single Cu adatom on the Cu_0.75Sb_0.25 surface alloy on Cu(111) (alloyed in the top layer only) by transition-state theory on RPBE with r²SCAN+rVV10's prefactor (remark: not checked against measurements; the added element's arrangement is assumed) -> rate per path of hopping in the easiest direction (25 °C) 3.4e+08 s⁻¹, rate per path of hopping in the easiest direction (100 °C) 1.9e+09 s⁻¹, rate per path of hopping in the easiest direction (250 °C) 1.4e+10 s⁻¹, rate per path of hopping in the easiest direction (400 °C) 4.2e+10 s⁻¹
single Mo adatom on Pt-substituted Ru(0001) (Pt in 1/4 of the top layer) by transition-state theory on r²SCAN+rVV10 (remark: not checked against measurements; the program warned about an electronic state; the added element's arrangement is assumed) -> rate per path of hopping in the easiest direction (25 °C) 2.3e-08 s⁻¹, rate per path of hopping in the easiest direction (100 °C) 0.00024 s⁻¹, rate per path of hopping in the easiest direction (250 °C) 9.3 s⁻¹, rate per path of hopping in the easiest direction (400 °C) 3200 s⁻¹
single Cu adatom on Cr-substituted Mo(110) (Cr in 1/4 of the top layer) by transition-state theory on PBEsol (remark: not checked against measurements; the added element's arrangement is assumed) -> rate per path of hopping in the easiest direction (25 °C) 22000 s⁻¹, rate per path of hopping in the easiest direction (100 °C) 850000 s⁻¹, rate per path of hopping in the easiest direction (250 °C) 5.6e+07 s⁻¹, rate per path of hopping in the easiest direction (400 °C) 5.8e+08 s⁻¹